Simulation summary

The Hf<sub>Bi</sub> defect in Ba<sub>2</sub>ScBiO<sub>6</sub> [Fm-3m, no. 225] (site fraction 1/4) was studied in hybrid DFT (HSE06) (remark: doubtful), where its total magnetization of the cell equals 1 μB.

Within vdW-DF-cx, the Al<sub>V</sub> defect in strontium orthovanadate [R-3m, no. 166] (Al doping level: 25%) is found to have a total magnetization of the cell of 2 μB.

The Sb<sub>Si</sub> defect (site 4 of 4) in silica [C2, no. 5] (Sb doping level: 12.5%) was studied in DFT (r2SCAN), where its total magnetization of the cell equals 1 μB and its highest spin magnetic moment among all atomic sites equals 0.225 μB.

Within r2SCAN+D4, the As<sub>Te</sub> defect (site 2 of 3) in Ba<sub>4</sub>SrTe<sub>5</sub> [R-3m, no. 166] (site fraction 1/20) is found to have a total magnetization of the cell of 1 μB and a highest spin magnetic moment among all atomic sites of 0.643 μB.

The Ir<sub>Nb</sub> defect (6-fold site) in hexagonal perovskite Ba<sub>5</sub>Nb<sub>4</sub>O<sub>15</sub> (site fraction 1/4) was studied in PBEsol0, where its total magnetization of the cell equals 2 μB.

Within r2SCAN+rVV10, the Ge<sub>P</sub> defect in ferrous pyrophosphate [C2/m, no. 12] (site fraction 1/6) is found to have a total magnetization of the cell of 25 μB and a highest spin magnetic moment among all atomic sites of 3.695 μB.

The Li<sub>Sn</sub> defect in 2H-tin disulfide [P-3m1, no. 164] (Li doping level: 11.1%) was studied in DFT (r2SCAN) (remark: doubtful: the moment doesn't fit the electron count, so bands are partly filled on this k-mesh), where its total magnetization of the cell equals 1.59 μB and its highest spin magnetic moment among all atomic sites equals 0.171 μB.

Within DFT (r2SCAN), the neutral V<sub>Cs</sub> defect in CsKS [P4/nmm, no. 129] (supercell size: 24 atoms) is found to have a total magnetization of the cell of 0.999 μB and a highest spin magnetic moment among all atomic sites of 0.139 μB.

Within DFT-LDA, the neutral V<sub>F</sub> defect in RbAuF<sub>6</sub> [R-3, no. 148] (supercell size: 24 atoms) is found to have a total magnetization of the cell of 1 μB and a highest spin magnetic moment among all atomic sites of 0.419 μB.

Within r2SCAN+rVV10, the Ir<sub>Si</sub> defect in ε-iron monosilicide (Ir doping level: 6.25%) (remark: doubtful: the moment doesn't fit the electron count, so bands are partly filled on this k-mesh) is found to have a total magnetization of the cell of 22.5 μB and a highest spin magnetic moment among all atomic sites of 2.360 μB.

Within DFT (r2SCAN), Se substituting for Br (next to 1 Mn) in Rb2MnBr4 [I4/mmm] (1 in 16) is found to have a total magnetization of the cell of 1 μB and a highest spin magnetic moment among all atomic sites of 4.548 μB.

Within HSE06+D3(BJ), the Pb<sub>In</sub> defect (site 1 of 4) in In<sub>4</sub>Se<sub>3</sub>S [R3m, no. 160] (site fraction 1/16) (remark: doubtful) is found to have a total magnetization of the cell of 0.500 μB and a highest spin magnetic moment among all atomic sites of 0.076 μB.